Simulation summary

Calculations on tetragonal (P42/nmc) HfO2 with Ho on 18.8% of the cation sites and compensating vacancies on 4.69% of the O sites (stress-free, one quasi-random Hf26Ho6O61 cell) with LDA (remark: not checked against measurements; the tetragonal cell is distorted, and is tetragonal only on average; nearer to cubic than to tetragonal) yield a shortest lattice parameter of the pseudocubic cell of 5.056 Å, a median of the three pseudocubic lattice parameters of 5.069 Å and a longest pseudocubic lattice parameter of 5.082 Å.

With HISS, we obtain for a nitrogen interstitial (N_i) in m-zirconium oxide (spin state with total moment 1 μB for defect charge -2 and 0 μB for defect charge -3) (remark: one charge is never the lowest (negative U); this method missed its lab check) a triple acceptor level (-2/-3) above Ev of 3.58 eV and a triple acceptor level (-2/-3) below Ec of 2.55 eV.

Calculations on an O atom (bonded to 4 Zn at 1.91 to 1.98 Å) in amorphous mixed oxide of indium, gallium and zinc in the atomic proportions 1:1:4 (defect-free, melt-quenched sample 6) with r2SCAN (remark: such values missed their lab check; a learned potential made the glass) yield a ¹⁷O quadrupolar coupling constant C_Q of -3.03 MHz and a ηQ of 0.23.

With r2SCAN molecular dynamics, we obtain for the recoil ejection of Ru from the surface of Ru(0001), with a full layer of H in fcc hollows (out-of-plane outward kick to Ru, recoil energy 8.639 eV, surface bonds 9 Ru-Ru and 3 Ru-H, 1.04 Å below the highest atom, 1.01 nm² cell, T 0 K, one MD run) a site-projected magnetic moment of the Ru (atomic spheres) at 139.39 fs of 3.15 μ_B and a site-projected magnetic moment of the Ru (atomic spheres) at 185.59 fs of 3.37 μ_B.

With RPBE//rev-vdW-DF2, we obtain for the reaction CH3F* → CH3* + F* on Al/Cu-terminated η2-CuAl(001) (axes b < c < a) a barrier height from the adsorbed reactant to the transition state of 0.37 eV and an ETS relative to the gas-phase reactant of 0.40 eV.

With DD-PBE0 on HSE06 geometries, we obtain for the vacancy-magnesium pair (VAl–MgAl) in wurtzite aluminium nitride (charge -1, spin 3/2, about Cs symmetry, nucleus: Al with 4 N at 1.83 to 1.90 Å, 3.88 Å from the atom with the most spin, mean of 2 alike) a ²⁷Al quadrupolar coupling constant of -6.64 MHz and a net spin within the atom's Voronoi cell of 0.003 electrons.

Calculations on the band of the antisymmetric deformation of CH3 bonded to C (2 modes per cell) at the reacting site after the step O-H* + Hf(MeCp)2Me(OMe) → O-Hf(MeCp)Me(OMe)* + MeCpH on hydroxylated (101) face of α-cristobalite SiO2 with 4.9 OH nm⁻² present as single silanols (computational cell 1.6 nm² in area) with rev-vdW-DF2 (remark: not checked against measurements; the product may have lower forms) yield an IR intensity per cell with the field normal to the surface of 7.2 km/mol.

Calculations on wurtzite-structure ZnS with 4.17% of its cation sites occupied by Mg (no applied stress, one quasirandom Zn46Mg2S48 supercell, single-domain homogeneous reversal by way of the h-BN-type structure) with HSE06 on r2SCAN+rVV10 geometries (remark: not checked against measurements) yield a ferroelectric switching barrier of 323.3 meV per formula unit.

Calculations on IrCl3* scission to IrCl2* + Cl* on Si-terminated IrSi (011) (axis convention b < a < c) precovered by 8.3 I nm⁻² (slab area 1.57 × 10⁻¹⁴ cm² per cell) with RPBE//rev-vdW-DF2 (remark: the layer rearranges into a higher form than its reference, and a lower one may exist; any barrier to entering the layer is left out; only an estimate, as no saddle converged) yield an ETS relative to the gas-phase reactant of 0.20 eV.

With HISS, we obtain for an oxygen substitutional (OSi) in diamond cubic elemental silicon in #227 (spin state with total moment 1 μB for defect charge +1 and 0 μB for defect charge 0) (remark: it has rearranged away from the named sites; a lower electronic state was found; one vibration describes it poorly; such barriers missed their lab check, and real ones can be far lower) a ΔEb for hole capture, q = 0 (classical, from potential energy curves along the configuration coordinate) of 0.05 eV.

Calculations on a surface O atom (bonded to H and 3 La; 0.5 Å above the adsorbate-free surface's top heavy atom) beside reacted EtSH (split into C2H5S (on La) and H (on O)) on adsorbate-free hexagonal La2O3(0001) (adsorbed at an areal density of 0.83/nm²) with r2SCAN+rVV10 (remark: other products may be lower) yield a d(O–H) of 0.96 Å, a min. O-La bond distance of 2.58 Å and a d_max(O–La) of 2.60 Å.

With HSE06, we obtain for O on N's site with added H near the interface of Si3N4 on the polar faces of GaN (3.9 Å deep in GaN, interface 1, Ga-face (0001) GaN/Si3N4) (remark: one site in one model) a spin-only total magnetic moment of the supercell, charge state +2 of 0.00 μ_B.

With HSE06, we obtain for an O vacancy with added S near the interface of amorphous HfO2 on amorphous SiO2 (1.2 Å into the amorphous HfO2 from interface 1) (remark: one site in one model; the defect moves or rebonds away from this site) a spin-only total magnetic moment of the supercell, charge state +1 of 1 μ_B, a shortest interatomic distance from the S atom to a bonded neighbour, Hf, charge state +1 of 2.583 Å, an IAO charge of the S atom, charge state +1 of -0.25 e and a largest Hirshfeld atomic magnetic moment, on S, in charge state +1 of 0.76 μ_B.

Calculations on an O atom (of a hydroxyl; neighbours In at 2.18 Å (which has 6 O), In at 2.20 Å (5 O), In at 2.33 Å (6 O); H at 0.971 Å; 0.97 Å from the defect) at interstitial H (charge +1; as a hydroxyl; nearest metals In at 2.7 Å, In at 2.7 Å, In at 2.8 Å, Ga at 3.1 Å and In at 3.5 Å) in amorphous In-Ga oxide (In:Ga = 3:1) with r2SCAN ΔSCF (remark: a learned potential made the glass; without the cell's charged background, about 0.2 eV higher per unit of positive charge) yield a core-electron binding energy shift ΔCEBE of O 1s from the O mean in the defect-free film of 2.06 eV.

With optB88-vdW//rev-vdW-DF2, we obtain for the surface reaction H2O2(ads) → 2 OH(ads) on Rh(111) with 1.9 EtCp per nm² coadsorbed (slab area 1.57 × 10⁻¹⁴ cm² per cell) (remark: the same calculation in rev-vdW-DF2 missed its lab check on clean surfaces' barriers; any barrier to entering the layer is left out; the top lies below the separated reactants or products) an ETS relative to the gas-phase reactant of -0.75 eV.

Calculations on the reaction Al(Me-amd)(CH3)2* → Al(Me-amd)(CH3)* + CH3* on Al-terminated θ-CuAl2(001) (Me-amd: N,N'-dimethylacetamidinate) with optB88-vdW//rev-vdW-DF2 (remark: the same calculation in rev-vdW-DF2 missed its lab check; the barrier may be far too high, as the top wasn't joined to the reactant; no saddle, as the path falls straight to the products) yield a forward barrier on the proposed reaction coordinate, measured from the adsorbed reactant of 0.73 eV and a highest energy on the proposed pathway, relative to the vapor-phase reactant of -1.19 eV.

Calculations on Mn at the coincidence interface of Ru(0001) with N-terminated WC-type TaN(0001) (one solute atom per 1.01 nm², matched at 16:13 surface cells, rotated by 13.9°, TaN strained by 2.2% and 2.2%) with r2SCAN (remark: not checked against measurements; an idealized interface, with no sites tried inside the TaN; the fracture surfaces are metastable) yield a surface segregation energy E_seg^surf relative to substitution in bulk Ru, solute on the TaN fracture surface (negative if bound) of -1.47 eV.

With r2SCAN ΔSCF, we obtain for the phosphorus-bismuth pair (PGe–BiGe) in α-germanium (at the measured lattice, charge 0, atom: Bi with 3 Ge at 2.71 Å and 1 P at 3.26 Å, part of the defect) (remark: such values missed their lab check, which had only other elements; one k-point can split like atoms by about 0.3 eV; the frozen core may make Bi's shifts too large) a Bi 4f binding energy minus that of bismuth substituting for germanium in charge state +1 of -0.75 eV, an initial-state contribution to the Bi 4f core-level shift relative to substitutional Bi on the Ge site in charge state +1 of -0.75 eV and a final-state screening term in ΔEB(Bi 4f) relative to Bi_Ge(q = +1) of 0.00 eV.

With PBE0-D3(BJ) on r2SCAN+rVV10 geometries, we obtain for the reaction Sn-O + H2 → Sn-H + H-O of one molecule with one Sn-O bond in amorphous-phase SnO2 (lowest value found among bonds of this type) (remark: barely checked against measurements; a learned potential made the glass; probably about 0.2 eV too low, to judge by coupled cluster on molecules; the search is unsure in glasses with a metal; reducing the cations instead may be far more favourable; the attacked bond doesn't fully break; the H passes by way of another atom) a saddle-point energy (isolated molecule + pristine glass taken as zero) of 0.32 eV.

Calculations on a Zn atom (bonded to 4 O; 3.63 Å from the defect) at an O vacancy holding one H (charge +1; as H on metal; the missing O was bonded to 2 Ga and 1 Zn; nearest metals Ga at 1.8 Å, Zn at 2.1 Å, Ga at 2.7 Å, Ga at 3.6 Å and Ga at 3.6 Å) in a-Ga-Zn-O (cation ratio Ga:Zn = 2:1) with LAK on r2SCAN geometries (remark: such values missed their lab check; a learned potential made the glass) yield a ⁶⁷Zn C_Q of 8.5 MHz.

Calculations on an intermediate of the gas-phase ligand exchange ScCp3 + AlCl3 → ScCp2Cl + AlCpCl2 (S = 0, new bonds formed and old bonds not yet broken) with ωB97X-D3(BJ) yield a scissile Sc–C bond distance of 2.59 Å, a MBO(Sc–C) for the bond broken during the reaction of 0.45, a scissile Al–Cl bond distance of 2.22 Å, a MBO(Al–Cl) for the bond broken during the reaction of 0.76, a d(Sc–Cl) for the bond formed by the reaction of 2.57 Å and a Sc-Cl MBO (bond formed on reaction) of 0.54.

Calculations on an O atom (bonded to 1 In and 2 Ga; 2.22 Å from the defect) at interstitial H (charge -1; as H on metal; nearest metals In at 1.8 Å, In at 2.0 Å, Ga at 2.4 Å, Ga at 3.3 Å and Ga at 3.6 Å) in a-In-Ga-O (cation ratio In:Ga = 2:1) with HSE06 on r2SCAN geometries (remark: such values missed their lab check; a learned potential made the glass; usually not the lowest form at this charge) yield a ¹⁷O quadrupolar coupling constant C_Q of 4.74 MHz.

Calculations on randomly distributed Ti_Ta substitutional defects in tantalum metal in #229 (6.0 for every 100 atomic sites of the perfect crystal) with PBEsol yield a DOS at EF of 1.3 states/(eV atom).

Calculations on an O atom (bonded to 2 In and 2 Zn; 2.92 Å from the defect) at an O vacancy (charge +2; the missing O was bonded to 1 In, 2 Ga and 1 Zn; nearest metals In at 2.1 Å, Zn at 2.3 Å, Ga at 2.4 Å, Ga at 2.4 Å and In at 2.8 Å) in amorphous In-Ga-Zn oxide (In:Ga:Zn = 1:3:2) with HSE06 on r2SCAN geometries (remark: such values missed their lab check; a learned potential made the glass) yield a ¹⁷O quadrupolar coupling constant C_Q of -1.66 MHz.